formula  system  functional  remark  result
oxygen vacancy near the a-SiO2/β-Ga2O3(-201) interface  site with 3 Ga nearest neighbours, 1.7 Å into β-Ga2O3 from interface 2  HISS  one site in one model; a nearby site is lower; a lower state of another sort isn't counted; not converged with the cell's size; the same calculation in HSE06 missed its lab check  (+2/0) charge-state transition level above the valence-band edge of β-Ga2O3 3.67 eV
interstitial oxygen near the interface of amorphous Al2O3 on (-201) β-Ga2O3  0.7 Å into the β-Ga2O3 from interface 1, bonded to 1 Al + 1 Ga + 1 O at charge +1, bonded to 3 Al at charge -2  TASK  one site in one model; the same calculation in HSE06 missed its lab check  (+1/0) charge-state transition level above the valence-band edge of β-Ga2O3 0.57 eV